[r²SCAN] In₂K₃O₆Rh (space group C2/m, no. 12): formation energy = -1.62 eV per atom